At the r2SCAN+rVV10 level, a neutral tellurium vacancy (VTe) in Zr4InTe8 in No. 166 shows a M_tot(with vacancy) − M_tot(pristine) of 0.00 μB.

At the r²SCAN level, a neutral strontium vacancy (VSr) in Au3Sr7 in No. 186 shows a M_tot(with vacancy) − M_tot(pristine) of 0.00 μB.

At the r²SCAN level, a neutral oxygen vacancy (VO) in CrY2SbO7 in No. 74 shows a M_tot(with vacancy) − M_tot(pristine) of 0.00 μB.

According to r²SCAN, a neutral oxygen vacancy (VO) in MgKBO3 in No. 198 has a M_tot(with vacancy) − M_tot(pristine) of 0.00 μB.

According to r²SCAN, a neutral scandium vacancy (VSc) in Sc5AgS8 in No. 216 has a M_tot(with vacancy) − M_tot(pristine) of 0.00 μB.

At the r²SCAN level, a neutral oxygen vacancy (VO) in DyBa2SbO6 in No. 225 (remark: 4f moments left out) shows a M_tot(with vacancy) − M_tot(pristine) of 0.00 μB.

At the r2SCAN+U level, a neutral vanadium vacancy (Vac(V)) in alpha-sodium metavanadate in No. 15 shows a M_tot(with vacancy) − M_tot(pristine) of 1 μB.

According to r²SCAN, a neutral oxygen vacancy (VO) in Sr3Ga3Ge2TaO14 in No. 150 has a M_tot(with vacancy) − M_tot(pristine) of 0.00 μB.